Within DFT-HSE06, a Si vacancy near the interface of coherently strained Si0.5Ge0.5 on a Si(001) substrate (depth in Si0.5Ge0.5 = 0.7 Å relative to interface 1, first-shell neighbours 2×Ge, 2×Si) (remark: one site in one model; this method missed its lab check) is found to have a vertical trap level above EV of Si0.5Ge0.5, charge state -1 → -2 of 0.71 eV, a relaxation energy after the vertical transition from charge -1 to -2 of 0.16 eV, a vertical trap level above EV of Si0.5Ge0.5, charge state -2 → -1 of 0.31 eV, a relaxation energy after the vertical transition from charge -2 to -1 of 0.24 eV and a mass-weighted displacement ΔQ between charge states -1 and -2 of 4.2 amu^½ Å.